1. gas-phase reaction BCl2(NHtBu) → BCl2 + NHtBu: PBE0-D3(BJ) R(B-N_LG) in the reactant, LG = leaving group 1.384 Å, total Wiberg-Mayer bond order to the leaving ligand 1.35, relaxed force constant of the breaking bond 678 N/m, Bader charge of the leaving ligand in the reactant -0.68 e, electronic dissociation energy with fragments kept at their geometries in the reactant 569 kJ mol⁻¹
2. Si2ON2 (Cmc21), interstitial Ag: DD-RSH-CAM (remark: this charge state isn't settled) nearest-neighbor Ag-Si distance (charge state -3) 2.50 Å
3. 4H-SiC, Fe_i, 4H polytype, charge 0, spin 1, about C3v symmetry, nucleus: C with 1 Fe at 1.83 Å and 4 Si at 1.84 to 2.05 Å, 1.83 Å from the atom with the most spin: HSE06 ¹³C hyperfine tensor eigenvalue with the smallest absolute value 0.60 MHz, ¹³C hyperfine tensor eigenvalue with the second-largest absolute value 0.60 MHz, ¹³C hyperfine principal value Azz (largest in magnitude) -11.9 MHz, part of the ¹³C hyperfine constant a_iso due to core-electron spin polarization -13.2 MHz
4. F in an interstitial site of the Σ3 (112)[1-10] symmetrical tilt boundary in CsCl-structured RhAl, Γ = 1/0.87 atoms/nm²: PBEsol (remark: not checked against measurements) Rice-Wang embrittlement energy per solute atom, signed negative for embrittlers and positive for cohesion enhancers, solute at its lowest-energy site on either fracture surface -3.60 eV
5. gas-phase ion-pair formation e⁻ + HfF4(NMe3) → HfF4⁻ + NMe3⁺ + e⁻: B2GP-PLYP-D3(BJ)//ωB97X-D3(BJ) (remark: not checked against measurements) thermochemical threshold Eth(0 K) 8.62 eV
6. amorphous mixed oxide of indium, gallium and zinc in the atomic proportions 2:2:1, O atom (bonded to 2 In and 1 Ga at 1.94 to 2.14 Å), quenched sample no. 4, free of defects: HSE06 on r2SCAN geometries (remark: such values missed their lab check; a learned potential made the glass) electric quadrupole coupling constant C_Q of the O-17 nucleus 5.14 MHz
7. Sr-substituted polar orthorhombic ZrO2 with Sr on 3.12% of cation sites and 1.56% of the O sites vacant to compensate it, in-plane cell vectors of the polar phase's (001) plane scaled by +2% biaxial strain, own orientation of lowest energy, one special quasi-random Zr31SrO63 cell: r2SCAN+rVV10 (remark: not checked against measurements) relative energy with respect to the ferroelectric Pca2_1 film -14.5 meV per formula unit
8. gaseous OsI4⁻, quartet, anion of: osmium tetraiodide: PBE0-D3(BJ)//ωB97X-D3(BJ) ΔE_elec(sextet − quartet) 0.11 eV, electronic spin-state splitting E_doublet − E_quartet 0.25 eV
9. clean Mo(110), reaction Hf(NMe2)4 → Hf(NMe2)3* + NMe2* (Hf(NMe2)4 = tetrakis(dimethylamido)hafnium) at a full inhibitor layer of butylphosphonic acid (bound by BuPO3H2 → PC4H10O3* + ½ H2; 5.9 per nm²), less one molecule per cell,, 1.54 nm² supercell: rev-vdW-DF2//r2SCAN+rVV10 (remark: not checked against measurements; a structure isn't fully relaxed; a surface atom is drawn up, over an unknown barrier; from a constrained structure, not a true saddle; the inhibitors move aside, over an unknown barrier; the reference layer relaxed to a lower form) apparent activation energy relative to the separated reactants 9.18 eV, activation barrier relative to the adsorbed state 9.68 eV, inhibitor-induced shift in transition-state energy (inhibited minus uninhibited surface, each at its best site) 11.93 eV
10. W adatom on W(211) (bcc), larger surface supercell with 165 sites in total, non-reconstructed: PBEsol (remark: not checked against measurements) ΔEf (bulk reference) 1.05 eV
11. doubly H-occupied O vacancy in amorphous indium gallium oxide (In/Ga = 1/5), mean across sites: r2SCAN + transition-state theory (remark: a learned potential made the glass; not checked against measurements) decimal logarithm of the per-second rate of the lowest-barrier step from two metal-bonded H to one metal-bonded H plus a hydroxyl group at 100 °C, charge 0 -1.0, decimal logarithm of the per-second rate of the lowest-barrier step from two metal-bonded H to one metal-bonded H plus a hydroxyl group at 250 °C, charge 0 3.0, decimal logarithm of the per-second rate of the lowest-barrier step from two metal-bonded H to one metal-bonded H plus a hydroxyl group at 400 °C, charge 0 5.2
12. amorphous mixed oxide of indium, gallium and zinc in the atomic proportions 2:1:1, In atom (bonded to 6 O; 3.68 Å from the defect) at an O vacancy holding one H (charge -1; as H on metal; the missing O was bonded to 1 In and 2 Ga; nearest metals Ga at 1.9 Å, In at 2.0 Å, Ga at 2.7 Å, Zn at 3.1 Å and Zn at 3.3 Å): HSE06 on r2SCAN geometries (remark: such values missed their lab check, which had only other elements; a learned potential made the glass; it may ionize in a larger cell; metals trap two of the electrons, and in HSE06 such forms are almost never as stable as charge +1; the sign means little, as η is near 1) quadrupole coupling constant C_Q of ¹¹⁵In 229 MHz
13. cerium-doped Hf0.5Zr0.5O2 in the polar Pca2_1 phase, Ce on 6.25% of cation sites, cell relaxed to zero stress, single Hf15Zr15Ce2O64 SQS, all units switched together through Pbcm, oxygen penetrating the cation planes: HSE06 on r2SCAN+rVV10 geometries theoretical VBM–CBM gap (at the transition state) 4.0 eV
14. gas-phase reaction Al(NEt2)3 + H2S → Al(NEt2)2(SH) + HNEt2: ωB97M(2)//PBE0-D3(BJ) (remark: not checked against measurements) ΔH_rxn at 298 K -32.3 kJ mol⁻¹
15. a-InGaZnO4 (low density, 5.24 g/cc), In atom (bonded to 5 O; to 6 O without the defect; 3.53 Å from the defect) at interstitial H (charge -1; as H on metal; nearest metals In at 1.7 Å, Ga at 2.7 Å, Zn at 3.0 Å, Zn at 3.3 Å and Ga at 3.5 Å): r2SCAN (remark: such values missed their lab check, which had only other elements; a learned potential made the glass; usually not the lowest form at this charge) quadrupole coupling constant C_Q of ¹¹⁵In -193 MHz, quadrupolar asymmetry parameter ηQ 0.79
16. atomic N adsorbed on Hf/N-terminated HfN(100): rev-vdW-DF2 (remark: the program warned about an electronic state) total net Bader charge summed over the adsorbate atoms -1.38 e, work-function difference between the surface with and without the adsorbate, one adsorbate per 1.03 nm² 0.57 eV, maximum harmonic vibrational wavenumber of the adsorbate 615 cm^-1
17. reaction Al(CH3CH(CH2)CH3)3Cl* + Ti(CH3)Cl2* → Al(CH3CH(CH2)CH3)2Cl* + Ti(CH3CH(CH2)CH3)(CH3)Cl2* on Al-terminated γ-TiAl(110): harmonic transition-state theory on r2SCAN+rVV10//rev-vdW-DF2 (remark: the same calculation in rev-vdW-DF2 missed its lab check on barriers; the energy of spin polarization is rev-vdW-DF2's; the slab's lower magnetic state isn't used) log10 of the forward rate constant in s⁻¹ at 200 °C, per site at unit coverages 2.7, log10 of the forward rate constant in s⁻¹ at 300 °C, per site at unit coverages 4.4, log10 of the forward rate constant in s⁻¹ at 400 °C, per site at unit coverages 5.5
18. isolated neutral Ba–W atom pair, lowest-energy spin-unrestricted solution found: scalar-relativistic CCSD(T) (remark: less sure, as one determinant describes the pair poorly; unlike r2SCAN's) net unpaired electron count at an internuclear distance of 2 Å 2
19. bare wurtzite ZnO(10-10), etch step COF2(g) → COF (on 1 O and 1 Zn) + F (on 2 Zn) (COF2 breaking its C-F bond), 1.34 nm² cell: r2SCAN+rVV10 (remark: the path starts from an adduct) ZPE correction to the reactant adsorption energy 0.04 eV
20. Co (P6_3/mmc), Ar substituting for Co at the basal ⟨a⟩ edge dislocation, b = 1/3⟨11-20⟩, line direction ⟨1-100⟩, slip plane (0001), one defect per 8.7 Å of dislocation line: r2SCAN on RPBE geometries (remark: this method missed its lab check in other metals; this method wrongly puts fcc cobalt below hcp) dislocation binding energy Eb (Eb > 0 means attraction) 0.87 eV
21. gas-phase dissociative electron attachment e⁻ + GaEt → Ga⁻ + C2H5: r2SCAN-D4//ωB97X-D3(BJ) (remark: not checked against measurements; an atom's spin-orbit lowering may be too small) thermochemical threshold Eth(0 K) 1.79 eV
22. Cu2HfIn (Fm-3m), averaged over orientations, single crystal with fully diffuse surfaces: r2SCAN + a Boltzmann size-effect model (remark: not checked against measurements; its bulk resistivity comes from a calculation that missed its lab check) electrical resistivity at T = 295 K for a square cross-section interconnect line with 5 nm width 37.9 μΩ·cm, electrical resistivity at T = 295 K for a square cross-section interconnect line with 10 nm width 25.0 μΩ·cm, electrical resistivity at T = 295 K for a square cross-section interconnect line with 20 nm width 18.5 μΩ·cm, electrical resistivity at T = 295 K for a square cross-section interconnect line with 50 nm width 14.9 μΩ·cm
23. clean TaC(100): RPBE ΔSCF on r2SCAN+rVV10 geometries (remark: its lab check passed, but had no case like this) bulk C 1s BE (interior line, vs. EF, calibrated to one measured peak) 283.21 eV
24. dissociative electron attachment to gas-phase RhCl(PF3)2 yielding Rh(PF3)2⁻ + Cl: PBE0-D3(BJ)//ωB97X-D3(BJ) (remark: not checked against measurements) thermochemical threshold Eth(0 K) 1.22 eV
25. periclase (MgO), H_i, q = +1, n_def = 1 × 10²⁰ cm⁻³, no scattering by free carriers: r2SCAN + T-matrix and Boltzmann transport (remark: this method missed its lab check on dopants that give free carriers; the defect's scattering is probably a little low) average rate of phonon scattering by defects at 2 THz 1.4 ns⁻¹, average rate of phonon scattering by defects at 3 THz 8.7 ns⁻¹, average rate of phonon scattering by defects at 4 THz 35 ns⁻¹, average rate of phonon scattering by defects at 6 THz 120 ns⁻¹, average rate of phonon scattering by defects at 8 THz 88 ns⁻¹, average rate of phonon scattering by defects at 12 THz 120 ns⁻¹
26. monoclinic HfO2, F_O–N_i, charge +1, spin 1/2, on the O site with 3 Hf at a mean 2.08 Å, about C1 symmetry, nucleus: Hf with 7 O at 2.04 to 2.31 Å and 1 N at 2.78 Å, 2.78 Å from the atom with the most spin: HSE06 (remark: this charge is never the stable one; the isotropic part lacks core polarization) isotropic component of the ¹⁷⁷Hf hyperfine tensor -3.53 MHz, ¹⁷⁷Hf anisotropic hyperfine parameter b (A∥ = a + 2b) 0.62 MHz
27. O-deficient t-HfO2 (P42/nmc) with 1.56% of O sites vacant and uncompensated, epitaxially constrained to the polar phase's -2% biaxially strained (001) plane, in its own most stable orientation, Hf32O63 cell: HSE06 on r2SCAN+rVV10 geometries (remark: not checked against measurements) highest occupied level relative to that of the polar Pca2_1 film, aligned at the anions 0.18 eV, conduction-band offset relative to the polar Pca21 film (anion-aligned) -0.03 eV
28. a free-standing (0001) film of 3 cation layers cut from wurtzite (P63mc) GaN, 2×2 cell, with 3 × (OH⁻ added on the positive face and H⁺ added on the negative face) per 35 Å² cell: r2SCAN+rVV10 (remark: not checked against measurements) layer-averaged bond length for cation layer 1 (layer 1 at the positive polar face) 1.941 Å, layer-averaged bond length for cation layer 2 (layer 1 at the positive polar face) 1.951 Å, layer-averaged bond length for cation layer 3 (layer 1 at the positive polar face) 1.938 Å
29. amorphous SiO2 with 2.1 OSiMe3 and 2.1 OH per nm², O atom (in O4Ru; bonded to Ru; one of 2 alike) of reacted RuO4 (turned into CH3O4Ru (with CH3 from the slab, on Si)), coverage 0.69 per nm²: PBEsol ΔSCF on r2SCAN+rVV10 geometries (remark: not checked against measurements; one small patch, and a learned potential made the glass; the surface is metastable, as it has a lower form; other products may be lower) O 1s binding energy minus that of O bonded to Ru in gaseous RuO4 -2.89 eV
30. β-Ga2O3 (C2/m), Cr_i, each chemical potential set to the energy per atom of the pure element: HSE06 (remark: a lower state may be missing; a hybrid suits this metal reservoir poorly; not checked against measurements) formation energy at the VBM for charge state 0 4.16 eV
31. single Au atom on free-standing monolayer 1H-MoS2 with a V_MoS3 vacancy complex (one Mo and three neighbouring S, cut from the upper face), at the energy maximum along the penetration reaction coordinate: r2SCAN+rVV10 z (mid-plane of the sheet = 0) -1.27 Å, net atomic charge of Au from Bader analysis -0.08 e, Hirshfeld magnetic moment of Au 0.11 μB, total magnetic moment 1 μB, nearest-neighbor Au–S distance 2.43 Å, nearest-neighbor Au–Mo distance 2.70 Å
32. H-terminated Si(110) (one H per top-layer Si atom), reaction AsH3 → AsH2* + H* (opening one of the surface's Si-Si bonds), 1.25 nm² supercell: ωB97M-V//r2SCAN+rVV10 (remark: r2SCAN+rVV10 missed its lab check on barriers) activation barrier relative to the adsorbed state 2.29 eV, apparent activation energy relative to the separated reactants 2.10 eV